Simulation summary

When Cd4SeTe3 in P3m1 is calculated with PBEsol, the elastic constant C33 is 72.08 GPa, the elastic constant C44 is 11.64 GPa, the Poisson's ratio (Hill average) is 0.355, the longitudinal speed of sound in a polycrystal is 3.260 km/s, the transverse speed of sound in a polycrystal is 1.544 km/s and the elastic Debye temperature is 161.7 K.

We ran SG4 on Sc3Cu2Hg in P4/mmm and found that its elastic constant C33 is 133.2 GPa, its elastic constant C44 is 59.82 GPa, its Poisson's ratio (Hill average) is 0.297, its longitudinal speed of sound in a polycrystal is 4.633 km/s, its transverse speed of sound in a polycrystal is 2.488 km/s and its elastic Debye temperature is 315.1 K.

We ran PBEsol on ZnFr4P2 in R-3m (lattice fixed to that of Fr4CdP2) and found that its elastic constant C33 is 22.98 GPa, its elastic constant C44 is 4.92 GPa, its Poisson's ratio (Hill average) is 0.271, its longitudinal speed of sound in a polycrystal is 1.891 km/s, its transverse speed of sound in a polycrystal is 1.060 km/s and its elastic Debye temperature is 98.73 K.

In the lab, CaSnO3 (orthorhombic, Pnma) shows a longitudinal speed of sound of 6.97 km/s (polycrystal). In the lab, CaSnO3 (perovskite structure, Pnma) shows a transverse speed of sound of 3.87 km/s (polycrystal). We ran AM05 on CaSnO3 in R-3 and found that its elastic constant C33 is 160.9 GPa, its elastic constant C44 is 53.95 GPa, its Poisson's ratio (Hill average) is 0.303, its longitudinal speed of sound in a polycrystal is 6.258 km/s, its transverse speed of sound in a polycrystal is 3.326 km/s and its elastic Debye temperature is 462.7 K.

When ordered TiTa0.5Nb0.5CuAl5 in I4/mmm is calculated with r²SCAN, the elastic constant C33 is 202.0 GPa, the elastic constant C44 is 82.02 GPa, the Poisson's ratio (Hill average) is 0.238, the longitudinal speed of sound in a polycrystal is 6.597 km/s, the transverse speed of sound in a polycrystal is 3.868 km/s and the elastic Debye temperature is 512.4 K.

We ran PBEsol on PbNi5Ge in P4/mmm (lattice fixed to that of Pt5PbGe) and found that its elastic constant C33 is 52.97 GPa, its elastic constant C44 is 18.01 GPa, its Poisson's ratio (Hill average) is 0.224, its longitudinal speed of sound in a polycrystal is 2.731 km/s, its transverse speed of sound in a polycrystal is 1.629 km/s and its elastic Debye temperature is 210.3 K.

When ZnLi2SiS4 in I-4 is calculated with PBEsol, the elastic constant C33 is 62.49 GPa, the elastic constant C44 is 32.75 GPa, the Poisson's ratio (Hill average) is 0.308, the longitudinal speed of sound in a polycrystal is 5.444 km/s, the transverse speed of sound in a polycrystal is 2.866 km/s and the elastic Debye temperature is 357.2 K.

When La2Rh3Hg in R-3m is calculated with HSE06, the elastic constant C33 is 224.4 GPa, the elastic constant C44 is 28.59 GPa, the Poisson's ratio (Hill average) is 0.358, the longitudinal speed of sound in a polycrystal is 3.849 km/s, the transverse speed of sound in a polycrystal is 1.810 km/s and the elastic Debye temperature is 223.1 K.

When AgNb3 in P4/nmm is calculated with PBEsol, the elastic constant C33 is 234.8 GPa, the elastic constant C44 is 20.64 GPa, the Poisson's ratio (Hill average) is 0.396, the longitudinal speed of sound in a polycrystal is 4.879 km/s, the transverse speed of sound in a polycrystal is 2.021 km/s and the elastic Debye temperature is 263.0 K.

When Mo2Ba2CO5 in P4/mmm is calculated with PBEsol, the elastic constant C33 is 324.4 GPa, the elastic constant C44 is 101.9 GPa, the Poisson's ratio (Hill average) is 0.253, the longitudinal speed of sound in a polycrystal is 6.916 km/s, the transverse speed of sound in a polycrystal is 3.977 km/s and the elastic Debye temperature is 557.2 K.

When Al2NiIr2MnHf2 in P-4m2 is calculated with PBEsol, the elastic constant C33 is 287.2 GPa, the elastic constant C44 is 98.65 GPa, the Poisson's ratio (Hill average) is 0.321, the longitudinal speed of sound in a polycrystal is 4.969 km/s, the transverse speed of sound in a polycrystal is 2.552 km/s and the elastic Debye temperature is 348.6 K.

When Pt3Pd3Ta2Mg4 in P4/mmm is calculated with PBEsol, the elastic constant C33 is 171.3 GPa, the elastic constant C44 is 97.36 GPa, the Poisson's ratio (Hill average) is 0.300, the longitudinal speed of sound in a polycrystal is 4.403 km/s, the transverse speed of sound in a polycrystal is 2.354 km/s and the elastic Debye temperature is 313.5 K.

We ran r²SCAN on Al4NiCo5Ta2 in I4/mmm and found that its elastic constant C33 is 339.3 GPa, its elastic constant C44 is 141.3 GPa, its Poisson's ratio (Hill average) is 0.266, its longitudinal speed of sound in a polycrystal is 6.240 km/s, its transverse speed of sound in a polycrystal is 3.522 km/s and its elastic Debye temperature is 507.0 K.

We ran r²SCAN on Sc4Pd3In in R-3m and found that its elastic constant C33 is 171.5 GPa, its elastic constant C44 is 34.69 GPa, its Poisson's ratio (Hill average) is 0.344, its longitudinal speed of sound in a polycrystal is 4.824 km/s, its transverse speed of sound in a polycrystal is 2.350 km/s and its elastic Debye temperature is 294.6 K.

We ran r²SCAN on BeMn2Se2Te in P3m1 (remark: not the ground state) and found that its elastic constant C33 is 102.8 GPa, its elastic constant C44 is 12.98 GPa, its largest spin moment on one atom is 4.464 μB, its Poisson's ratio (Hill average) is 0.355, its longitudinal speed of sound in a polycrystal is 4.186 km/s and its transverse speed of sound in a polycrystal is 1.986 km/s.

We ran HSE06 on WB2 in R-3m and found that its elastic constant C33 is 988.0 GPa, its elastic constant C44 is 315.2 GPa, its Poisson's ratio (Hill average) is 0.188, its longitudinal speed of sound in a polycrystal is 7.538 km/s, its transverse speed of sound in a polycrystal is 4.674 km/s and its elastic Debye temperature is 725.6 K.